When orthorhombic HfIrSi$_{2}$ (Pmn2$_{1}$, orthorhombic) is calculated with PBE, the unit-cell edge length a is 4.039 angstrom, the b-axis lattice constant is 5.773 angstrom, the cell length c is 5.280 angstrom, the density is 11.51 g/cc, the mean nearest-neighbour (NN) spacing is 2.551 angstrom and the shortest interatomic distance d$_{min}$ is 2.472 angstrom.